Simulation summary

Crystal & Space group & Case & Functional & Remark & Mean electron effective mass [m_e] \\
\hline
Cd3MgTe5Zn & Cm, monoclinic & under biaxial strain of -2% in the (001) plane & r2SCAN & - & 0.12 \\
AlGa2Sb3 & P3m1, trigonal & - & PBE & doubtful: the gap is so narrow that the bands may be inverted & 0.02 \\